First-principles data

stannite Cu2ZnSiTe4 in I-42m, tetragonal, hydrogen interstitial defect (H_{i}) by HSE06 => transition level (+/-) above Ev 0.35 eV, transition level (+/-) below Ec 0.79 eV